Within r2SCAN ΔSCF, a pair made of nitrogen at an interstitial site and nitrogen at an interstitial site in m-HfO<sub>2</sub> (charge 0, atom: N with 1 N at 1.14 Å and 5 Hf at 2.33 to 2.91 Å, part of the defect) (remark: such values missed their lab check) is found to have a core-level N 1s binding-energy shift (relative to N on O's site at charge -1) of 5.55 eV, an initial-state part of the N 1s shift (relative to N on O's site at charge -1) of 5.26 eV and a final-state (screening) part of the N 1s shift (relative to N on O's site at charge -1) of 0.29 eV.

A pair made of a substitutional nitrogen impurity and a substitutional oxygen impurity in cubic C (space group No. 227) (charge -1, atom: N with 3 C at 1.44 to 1.46 Å, part of the defect) was studied in PBEsol ΔSCF on r2SCAN geometries (remark: such values missed their lab check), where its core-level N 1s binding-energy shift (relative to N on C's site at charge +1) equals -4.99 eV.

Within PBEsol ΔSCF on r2SCAN+rVV10 geometries, an N atom (bonded to 2 N, and to 2 Ru of the surface) of intact adsorbed benzotriazole on (2×2)-O/Ru(0001) (0.25 ML, hcp hollow) (θ = 0.99 nm⁻²) (remark: not checked against measurements) is found to have a core-level N 1s binding-energy shift (relative to N bonded to 2 N in gaseous benzotriazole, after adding the adsorbate-free surface's work function) of -0.27 eV.

A hafnium substitutional on silicon in β-Si<sub>3</sub>N<sub>4</sub> (charge 0, atom: N with 2 Si at 1.71 Å and 1 Hf at 2.00 Å, 2.0 Å from the defect) was studied in HSE06 ΔSCF on r2SCAN geometries (remark: such values missed their lab check), where its core-level N 1s binding-energy shift (relative to the same site in the perfect crystal) equals -0.55 eV and its core-level N 1s binding-energy shift (relative to the mean over N's sites in the perfect crystal) equals -0.45 eV.

Within PBEsol ΔSCF on r2SCAN geometries, a phosphorus substitutional on nitrogen in wurtzite AlN (space group No. 186) (charge 0, atom: N with 4 Al at 1.90 to 1.91 Å, 4.9 Å from the defect) (remark: such values missed their lab check) is found to have a core-level N 1s binding-energy shift (relative to the perfect crystal) of 0.16 eV.

An N atom (in C7H13N2Zr; bonded to 2 H and Zr; accepting an H bond from O) of the adsorbed product of the step O-Zr(C5H5)(NMe2)2* + NH3 → O-Zr(C5H5)(NH2)(NMe2)* + HNMe2 (earlier: ZrCp(NMe2)3 binds at O-H and loses NMe2 as HNMe2) on hydroxylated α-cristobalite SiO<sub>2</sub>(101) (single silanols, 4.9 OH/nm²) (θ = 0.61 nm⁻²) was studied in PBEsol ΔSCF on r2SCAN+rVV10 geometries (remark: not checked against measurements; the product may have lower forms), where its core-level N 1s binding-energy shift (relative to N bonded to 3 H in gaseous NH3) equals -2.10 eV.

An N atom (bonded to 2 Si at 1.63 to 1.64 Å with an angle of 144°; 2.7 Å into the amorphous Si3N4 from the interface) in a stack of Si3N4 on Si(111) was studied in PBEsol ΔSCF on HSE06 geometries (remark: atoms' shifts narrowly missed their lab check; one small model of the interface), where its core-level N 1s binding-energy shift (relative to the mean line inside the amorphous Si3N4) equals -2.16 eV, its initial-state part of the N 1s shift (relative to the mean line inside the amorphous Si3N4) equals -1.80 eV and its final-state (screening) part of the N 1s shift (relative to the mean line inside the amorphous Si3N4) equals -0.36 eV.

Within HSE06 ΔSCF on r2SCAN geometries, a pair made of a silicon substitutional on gallium and hydrogen at an interstitial site in hexagonal GaN (charge 0, atom: N with 1 Si at 1.93 Å and 3 Ga at 2.00 Å, 1.9 Å from the defect) (remark: such values missed their lab check) is found to have a core-level N 1s binding-energy shift (relative to the perfect crystal) of 0.20 eV.

Within r2SCAN ΔSCF on r2SCAN+rVV10 geometries, an N atom (bonded to 2 C and Zr) of intact adsorbed Zr(NEtMe)4 on uncovered (111) face of CoSi<sub>2</sub> with a terminal silicon–cobalt–silicon trilayer (θ = 0.91 nm⁻²) (remark: not checked against measurements; the hole is probably overscreened in this small cell) is found to have a core-level N 1s binding-energy shift (relative to N bonded to 2 C and Zr in gaseous Zr(NEtMe)4, after adding the adsorbate-free surface's work function) of 0.58 eV and a final-state (screening) part of the N 1s shift (relative to N bonded to 2 C and Zr in gaseous Zr(NEtMe)4, after adding the adsorbate-free surface's work function) of -1.57 eV.

Within HSE06 ΔSCF, an N atom (bonded to 4 Ga at 1.94 to 1.99 Å; 1.3 Å into the Al0.25Ga0.75N from the interface at the metal face (0001) of Al0.25Ga0.75N) in a stack of SiO2 on the polar faces of Al0.25Ga0.75N (remark: atoms' shifts narrowly missed their lab check; one small model of the interface) is found to have a core-level N 1s binding-energy shift (relative to the mean line inside the Al0.25Ga0.75N) of -0.09 eV.

Within PBEsol ΔSCF on r2SCAN+rVV10 geometries, an N atom (bonded to N) of intact adsorbed N2 on Ir(111)-(2×2)-O (θ = 1/4, fcc sites) (θ = 0.98 nm⁻²) (remark: not checked against measurements) is found to have a core-level N 1s binding-energy shift (relative to N bonded to N in gaseous N2, after adding the adsorbate-free surface's work function) of -5.19 eV.

Within PBEsol ΔSCF on r2SCAN+rVV10 geometries, an N atom (bonded to 2 C and Sn, and to Ga of the surface) of intact adsorbed Sn(NMe2)4 on bare amorphous InGaZnO4 (coverage 0.86 per nm²) (remark: not checked against measurements; one small patch, and a learned potential made the glass) is found to have a core-level N 1s binding-energy shift (relative to N bonded to 2 C and Sn in gaseous Sn(NMe2)4) of 0.83 eV.